Simulation summary

| Formula | System | Functional | Remark | Result |
|---|---|---|---|---|
| Gd-doped polar orthorhombic HfO₂ (Pca2₁) with Gd on 6.25% of cation sites and charge-compensating vacancies on 1.56% of O sites | uniform switching through the tetragonal structure, (001) film, ε_biax = +1%, one quasirandom Hf₃₀Gd₂O₆₃ cell | PBEsol | not checked against measurements; the tetragonal structure is no minimum here, so the path may pass by others | switching barrier Eb 68.7 meV per formula unit; reaction energy of polarization switching, E_final − E_initial, without dopant rearrangement 19.7 meV per formula unit; ½ΔP on switching, c-axis component 46.3 μC/cm2 |
| wurtzite BeO with Mg on 4.17% of the cation sites | stress-free, one quasi-random Be46Mg2O48 cell, lowest unconstrained path found for polarization reversal in 48 formula units | r2SCAN | not checked against measurements | switching barrier Eb 48.6 meV per formula unit |
| wurtzite GaN with Lu on 33.3% of the cation sites | (0001) film at -1% biaxial strain, one quasi-random Ga32Lu16N48 cell, uniform polarization reversal through the layered hexagonal structure | r²SCAN+rVV10 | not checked against measurements | switching barrier Eb 395.3 meV per formula unit; reaction energy of polarization switching, E_final − E_initial, without dopant rearrangement 1.7 meV per formula unit; ½ΔP on switching, c-axis component 116.6 μC/cm2 |
| HfO₂:(Si,Sn) in the polar Pca2₁ phase, on 3.12% and 3.12% of cation sites respectively | unstressed, one Hf₃₀SiSnO₆₄ SQS, uniform polarization inversion, polar → tetragonal → reversed polar | r2SCAN | not checked against measurements; the tetragonal structure is distorted | switching barrier Eb 42.5 meV per formula unit; reaction energy of polarization switching, E_final − E_initial, without dopant rearrangement 5.5 meV per formula unit; ½ΔP on switching, c-axis component 46.4 μC/cm2 |
| orthorhombic Pca2_1 ZrO₂ with Y and Gd on 3.12% and 3.12% of the cation sites and compensating V_O on 1.56% of the O sites | stress-free cell, one SQS of composition Zr₃₀YGdO₆₃, uniform +P to -P reversal, polar ↔ spacer layers | r²SCAN+rVV10 | not checked against measurements | switching barrier Eb 33.0 meV per formula unit; reaction energy of polarization switching, E_final − E_initial, without dopant rearrangement 16.2 meV per formula unit; ½ΔP on switching, c-axis component 47.4 μC/cm2 |
| polar orthorhombic (Pca21) ZrO2 with In on 6.25% of the cation sites and compensating vacancies on 1.56% of the O sites | (111) film at -2% biaxial strain, one quasi-random Zr30In2O63 cell, uniform polarization reversal through the tetragonal structure | HSE06 on r²SCAN+rVV10 geometries | not checked against measurements | switching barrier Eb 21.6 meV per formula unit |
| wurtzite-structure ZnO containing 16.7 at.% lithium and 16.7 at.% indium relative to total cations | stress-free, single Zn₃₂Li₈In₈O₄₈ special quasirandom structure, lowest-barrier path found without constraints for polarization reversal in 48 formula units | PBEsol | not checked against measurements | switching barrier Eb 33.5 meV per formula unit |
| HfO₂:(Y,V) in the polar Pca2₁ phase, on 9.38% and 9.38% of cation sites respectively | unstressed, one Hf₂₆Y₃V₃O₆₄ SQS, uniform polarization inversion, polar → tetragonal → reversed polar | PBEsol | not checked against measurements | switching barrier Eb 42.9 meV per formula unit; reaction energy of polarization switching, E_final − E_initial, without dopant rearrangement 7.4 meV per formula unit; ½ΔP on switching, c-axis component 41.7 μC/cm2 |
| Hf₀.₅Zr₀.₅O₂:(Y,W) in the polar Pca2₁ phase, on 6.25% and 3.12% of cation sites respectively | stress-free cell, one SQS of composition Zr₁₅Hf₁₄Y₂WO₆₄, uniform +P to -P reversal, polar ↔ spacer layers | HSE06 on r²SCAN+rVV10 geometries | not checked against measurements | switching barrier Eb 40.7 meV per formula unit |
| ZrO₂:(La,Nb) in the polar Pca2₁ phase, on 6.25% and 6.25% of cation sites respectively | film orientation (001), 0% biaxial strain, single quasi-random Zr₂₈La₂Nb₂O₆₄ supercell, lowest unconstrained path located for switching 32 formula units | PBEsol | not checked against measurements | switching barrier Eb 17.6 meV per formula unit |
| wurtzite-structure AlN containing 16.7 at.% zinc and 16.7 at.% silicon relative to total cations | (0001)-oriented film at +1% epitaxial strain, biaxial, one Al₃₂Zn₈Si₈N₄₈ special quasirandom structure, uniform switching through the hexagonal layered (h-BN-type) phase | r²SCAN+rVV10 | not checked against measurements | switching barrier Eb 445.1 meV per formula unit; reaction energy of polarization switching, E_final − E_initial, without dopant rearrangement 0.0 meV per formula unit; ½ΔP on switching, c-axis component 133.8 μC/cm2 |
| wurtzite ZnO with Ti on 4.17% of the cation sites and compensating vacancies on 4.17% of the cation sites | stress-free, one quasi-random Zn44Ti2O48 cell, lowest unconstrained path found for polarization reversal in 48 formula units | r2SCAN | not checked against measurements | switching barrier Eb 40.5 meV per formula unit |
| Sc-doped polar orthorhombic HfO₂ (Pca2₁) with Sc on 12.5% of cation sites and charge-compensating vacancies on 3.12% of O sites | (001) epitaxial film, biaxial strain of +2%, alloy modelled by one Hf₂₈Sc₄O₆₂ SQS, spatially uniform switching by oxygen transit through the metal planes, via Pbcm | LDA | not checked against measurements; includes an atom's hop to another site | switching barrier Eb 156.1 meV per formula unit; reaction energy of polarization switching, E_final − E_initial, without dopant rearrangement 12.6 meV per formula unit; ½ΔP on switching, c-axis component 67.8 μC/cm2 |
| polar orthorhombic (Pca21) ZrO₂ with N on 3.12% of the anion sites and compensating vacancies on 1.56% of the O sites | (001) orientation, -2% equibiaxial strain, Zr₃₂O₆₁N₂ simulation cell, homogeneous switching through the tetragonal (T) phase | HSE06 on r²SCAN+rVV10 geometries | not checked against measurements | switching barrier Eb 32.2 meV per formula unit |
| Sc-doped polar orthorhombic Hf₀.₅Zr₀.₅O₂ (Pca2₁) with Sc on 12.5% of cation sites and charge-compensating vacancies on 3.12% of O sites | film orientation (001), +2% biaxial strain, single quasi-random Hf₁₄Zr₁₄Sc₄O₆₂ supercell, lowest unconstrained path located for switching 32 formula units | r2SCAN | not checked against measurements | switching barrier Eb 18.9 meV per formula unit |
| Sn-doped polar orthorhombic HfO₂ (Pca2₁) with Sn on 6.25% of cation sites | film orientation (111), +2% biaxial strain, single quasi-random Hf₃₀Sn₂O₆₄ supercell, lowest unconstrained path located for switching 32 formula units | r2SCAN | not checked against measurements | switching barrier Eb 45.3 meV per formula unit |
| polar orthorhombic (Pca21) HfO2 with Ce on 12.5% of the cation sites | (111) film at -2% biaxial strain, one quasi-random Hf28Ce4O64 cell, uniform polarization reversal through the tetragonal structure | r²SCAN+rVV10 | not checked against measurements; the tetragonal structure is distorted | switching barrier Eb 53.1 meV per formula unit; reaction energy of polarization switching, E_final − E_initial, without dopant rearrangement 11.5 meV per formula unit; ½ΔP on switching, c-axis component 52.4 μC/cm2; Ps (⊥ film plane) 31.2 μC/cm2 |
| polar orthorhombic (Pca21) Hf0.5Zr0.5O2 with Ca on 6.25% of the cation sites and compensating vacancies on 3.12% of the O sites | (111) film at -2% biaxial strain, one quasi-random Hf15Zr15Ca2O62 cell, uniform polarization reversal with the polar and spacer layers swapping roles | r2SCAN | not checked against measurements | switching barrier Eb 58.6 meV per formula unit; reaction energy of polarization switching, E_final − E_initial, without dopant rearrangement 51.9 meV per formula unit; ½ΔP on switching, c-axis component 46.9 μC/cm2 |
| wurtzite-phase AlN in which 12.5% of the cations are replaced by magnesium and 12.5% by zirconium, with the substituents filling entire cation columns along the polar axis | σ = 0, Al₃₆Mg₆Zr₆N₄₈ cell, lowest unconstrained +P → −P path found for 48 f.u. | PBEsol | not checked against measurements | switching barrier Eb 69.0 meV per formula unit |
| wurtzite AlN with Ca on 16.7% of the cation sites and Zr on 16.7% of the cation sites | (0001) film at -3% biaxial strain, one quasi-random Al32Ca8Zr8N48 cell, lowest unconstrained path found for polarization reversal in 48 formula units | r2SCAN | not checked against measurements | switching barrier Eb 33.8 meV per formula unit |
| polar orthorhombic (Pca21) ZrO2 with La on 6.25% of the cation sites and compensating vacancies on 1.56% of the O sites | (001) film at -1% biaxial strain, one quasi-random Zr30La2O63 cell, lowest unconstrained path found for polarization reversal in 32 formula units | HSE06 on r²SCAN+rVV10 geometries | not checked against measurements | switching barrier Eb 32.3 meV per formula unit |
| La-doped polar orthorhombic HfO₂ (Pca2₁) with La on 6.25% of cation sites and charge-compensating vacancies on 1.56% of O sites | Hf₃₀La₂O₆₃ SQS (one configuration), (111) film strained biaxially by -3%, collective polarization reversal with role reversal of polar and spacer layers | PBEsol | not checked against measurements | switching barrier Eb 53.9 meV per formula unit; reaction energy of polarization switching, E_final − E_initial, without dopant rearrangement 34.8 meV per formula unit; ½ΔP on switching, c-axis component 52.4 μC/cm2 |
| wurtzite-structure ZnO containing 25 at.% sodium and 25 at.% indium relative to total cations | stress-free, single Zn₂₄Na₁₂In₁₂O₄₈ special quasirandom structure, lowest-barrier path found without constraints for polarization reversal in 48 formula units | r2SCAN | not checked against measurements | switching barrier Eb 8.4 meV per formula unit |
| Ti-doped polar orthorhombic HfO₂ (Pca2₁) with Ti on 6.25% of cation sites | (001) epitaxial film, biaxial strain of +2%, alloy modelled by one Hf₃₀Ti₂O₆₄ SQS, spatially uniform switching by oxygen transit through the metal planes, via Pbcm | PBEsol | not checked against measurements | switching barrier Eb 166.4 meV per formula unit; reaction energy of polarization switching, E_final − E_initial, without dopant rearrangement 0.2 meV per formula unit; ½ΔP on switching, c-axis component 73.7 μC/cm2 |
| HfO₂:(Mg,Nb) in the polar Pca2₁ phase, on 6.25% and 12.5% of cation sites respectively | no applied stress, one quasirandom Hf₂₆Nb₄Mg₂O₆₄ supercell, single-domain homogeneous reversal, Pbcm-mediated, O crossing from one side of the cation planes to the other | HSE06 on r²SCAN+rVV10 geometries | not checked against measurements | switching barrier Eb 186.2 meV per formula unit |
| ZrO₂:(La,Mo) in the polar Pca2₁ phase, on 6.25% and 3.12% of cation sites respectively | stress-free cell, one SQS of composition Zr₂₉La₂MoO₆₄, uniform +P to -P reversal, polar ↔ spacer layers | r2SCAN | not checked against measurements | switching barrier Eb 26.3 meV per formula unit; reaction energy of polarization switching, E_final − E_initial, without dopant rearrangement 6.4 meV per formula unit; ½ΔP on switching, c-axis component 46.8 μC/cm2 |
| wurtzite Zn₀.₆₇Mg₀.₃₃O doped with Ga (8.33% of cation sites), charge-compensated by cation vacancies (4.17% of cation sites) | no applied stress, one quasirandom Zn₂₆Mg₁₆Ga₄O₄₈ supercell, single-domain homogeneous reversal by way of the h-BN-type structure | LDA | not checked against measurements | switching barrier Eb 27.7 meV per formula unit; reaction energy of polarization switching, E_final − E_initial, without dopant rearrangement 15.3 meV per formula unit |
| wurtzite AlN with Zn on 4.17% of the cation sites and Sn on 4.17% of the cation sites | stress-free, one quasi-random Al44Zn2Sn2N48 cell, uniform polarization reversal through the layered hexagonal structure | r2SCAN | not checked against measurements | switching barrier Eb 258.0 meV per formula unit; reaction energy of polarization switching, E_final − E_initial, without dopant rearrangement 3.2 meV per formula unit; ½ΔP on switching, c-axis component 133.4 μC/cm2 |
| polar orthorhombic (Pca21) Hf0.5Zr0.5O2 with Mg on 3.12% of the cation sites and compensating vacancies on 1.56% of the O sites | (001) film at +3% biaxial strain, one quasi-random Zr16Hf15MgO63 cell, lowest unconstrained path found for polarization reversal in 32 formula units | LDA | not checked against measurements; the path passes a structure below both polar states; its saddle is one of uniform reversal | switching barrier Eb 13.0 meV per formula unit |
| Sc-doped polar orthorhombic Hf₀.₂₅Zr₀.₇₅O₂ (Pca2₁) with Sc on 6.25% of cation sites and charge-compensating vacancies on 1.56% of O sites | no applied stress, one quasirandom Zr₂₃Hf₇Sc₂O₆₃ supercell, single-domain homogeneous reversal, Pbcm-mediated, O crossing from one side of the cation planes to the other | r²SCAN+rVV10 | not checked against measurements | switching barrier Eb 139.8 meV per formula unit; reaction energy of polarization switching, E_final − E_initial, without dopant rearrangement 1.6 meV per formula unit; ½ΔP on switching, c-axis component 66.5 μC/cm2 |
| wurtzite-structure AlN containing 25 at.% strontium and 25 at.% zirconium relative to total cations | no applied stress, one quasirandom Al₂₄Sr₁₂Zr₁₂N₄₈ supercell, single-domain homogeneous reversal by way of the h-BN-type structure | LDA | not checked against measurements | switching barrier Eb 150.1 meV per formula unit; reaction energy of polarization switching, E_final − E_initial, without dopant rearrangement -2.2 meV per formula unit; ½ΔP on switching, c-axis component 94.8 μC/cm2 |
| Sr-doped polar orthorhombic HfO₂ (Pca2₁) with Sr on 6.25% of cation sites and charge-compensating vacancies on 3.12% of O sites | film orientation (111), -2% biaxial strain, single quasi-random Hf₃₀Sr₂O₆₂ supercell, lowest unconstrained path located for switching 32 formula units | HSE06 on r²SCAN+rVV10 geometries | not checked against measurements; the path passes a structure below both polar states | switching barrier Eb 30.7 meV per formula unit |